Simulation summary

With PET-OMat-S (machine-learned potential), we obtain for BeCdSi₂P₄ in Ama2 a Debye temperature from elastic wave velocities of 422.3 K.